DFT results

the reaction CH2C* → CHC* + H* on Ru(10-11); r2SCAN+rVV10//rev-vdW-DF2 (remark: the same calculation in rev-vdW-DF2 missed its lab check); barrier height from the adsorbed reactant to the transition state 0.37 eV
surface reaction Mo(NH3)(OH)(ads) → Mo(NH3)(ads) + OH(ads) on Mo/N-terminated β-Mo2N(001); RPBE//rev-vdW-DF2; barrier height from the adsorbed reactant to the transition state 0.69 eV
CH3CO* decomposition into CH3C* and O* on rhodium (111) precovered with 6.0 CH3C nm⁻², in-plane cell area 1.01 nm²; RPBE//rev-vdW-DF2; barrier height from the adsorbed reactant to the transition state 1.91 eV; reverse barrier height, Eb,rev, from products at infinite separation on the surface 1.75 eV; transition-state destabilisation relative to the clean surface, both energies referenced to the gas (positive = less stable) 1.08 eV
elementary step CH3NHCH* → CH3NHC* + H* on the Si-terminated (011) surface of MnP-type RhSi (axes b < a < c); RPBE//rev-vdW-DF2; barrier height from the adsorbed reactant to the transition state 1.53 eV
bond scission of adsorbed CH2OH that gives HCHO* and H* on molybdenum (110); r2SCAN+rVV10//rev-vdW-DF2 (remark: the same calculation in rev-vdW-DF2 missed its lab check); barrier height from the adsorbed reactant to the transition state 0.70 eV
*Al(CH3O)(CH3)2 → *Al(CH3)2 + *CH3O on the Al-terminated (110) facet of Al3Ta; RPBE//rev-vdW-DF2; barrier height from the adsorbed reactant to the transition state 0.73 eV; transition-state energy referenced to the vapor-phase reactant -0.26 eV
*Ti(NH2)Br4 → *Ti(NH2)Br3 + *Br on the N/Ti-terminated TiN(100) facet; r2SCAN+rVV10//rev-vdW-DF2 (remark: the same calculation in rev-vdW-DF2 missed its lab check); barrier height from the adsorbed reactant to the transition state 0.53 eV
the reaction Ru(CH3C(O)CC(CH3)O)(acac)* → Ru(acac)* + CH3C(O)CC(CH3)O* on Al-terminated RuAl(100), acac: acetylacetonate; optB88-vdW//rev-vdW-DF2 (remark: the same calculation in rev-vdW-DF2 missed its lab check; the barrier may be far too high, as the path may not begin at the reactant's lowest pose); barrier height from the adsorbed reactant to the transition state 2.56 eV
reaction CHNH2* → NH2* + CH* on Ni-terminated δ-Ni2Si(100) (axes b < a < c); RPBE//rev-vdW-DF2; barrier height from the adsorbed reactant to the transition state 1.38 eV
elementary step *HI → *H + *I on the Si-terminated tetragonal MoSi2(112) surface; rev-vdW-DF2 (remark: this method missed its lab check); barrier height from the adsorbed reactant to the transition state 0.05 eV; transition-state energy referenced to the vapor-phase reactant -0.28 eV
Ni(111): cyclo[CH(CH2CH3)CH2CH2CH2CH2]* → cyclo[C(CH2CH3)CH2CH2CH2CH2]* + H*; optB88-vdW//rev-vdW-DF2 (remark: the same calculation in rev-vdW-DF2 missed its lab check); barrier height from the adsorbed reactant to the transition state 1.11 eV; transition-state energy referenced to the vapor-phase reactant 0.23 eV
SiCl2(CH3)2* → SiCl2CH3* + CH3* on Ir(111); r2SCAN+rVV10//rev-vdW-DF2 (remark: the same calculation in rev-vdW-DF2 missed its lab check; a lower path, on which other bonds change too, may exist; further bonds break past the saddle); barrier height from the adsorbed reactant to the transition state 1.06 eV; transition-state energy referenced to the vapor-phase reactant 0.30 eV